Computed values

* La3CoBi intermetallic (I4/mcm), (100) face, 14.9 Å film: WC (remark: doubtful: it includes the strain energy of another functional's geometry) surface energy 1.00 J/m^2
* cadmium zinc telluride Cd3Zn2Te5 (Cm), (010) face, 8.9 Å film: r2SCAN+rVV10 (remark: doubtful: it includes the strain energy of another functional's geometry) surface energy 0.37 J/m^2
* barium tin telluride BaSn2Te3 (P-3m1), (10-10) face, 15.9 Å film: optB88-vdW (remark: doubtful: it includes the strain energy of another functional's geometry) surface energy 0.46 J/m^2
* HfCo6Zn5 intermetallic (Cmmm), (010) face, 6.1 Å film: r2SCAN (remark: doubtful: it includes the strain energy of another functional's geometry) surface energy 1.72 J/m^2
* UPt (Cmcm), (001) surface, 6.0 Å film: BEEF-vdW (remark: doubtful: it includes the strain energy of another functional's geometry) surface energy 1.35 J/m^2
* Ca2Pd2Ag intermetallic (Immm), (100) face, 6.7 Å film: PBEsol surface energy 1.09 J/m^2
* yttrium gold silicide YAuSi (Pnma), (001) face, 3.9 Å film: r2SCAN (remark: doubtful: it includes the strain energy of another functional's geometry) surface energy 1.47 J/m^2
* Co8Al intermetallic (I4/mmm), (001) face, 5.2 Å film: EAM (force field) surface energy 1.95 J/m^2
* (111) L12-ordered CoPt3 surface, 4.4 Å film: HSE06 (remark: doubtful: it includes the strain energy of another functional's geometry) surface energy 1.71 J/m^2
* AmP (Fm-3m), (110) surface, 8.0 Å film: HSE06 (remark: doubtful: it includes the strain energy of another functional's geometry) surface energy 0.87 J/m^2
* (100) GaAlAsSb surface (Pmm2), 18.8 Å film: PBEsol surface energy 0.65 J/m^2
* Zr3O (R-3c), (10-10) surface, 4.8 Å film: PBEsol surface energy 1.95 J/m^2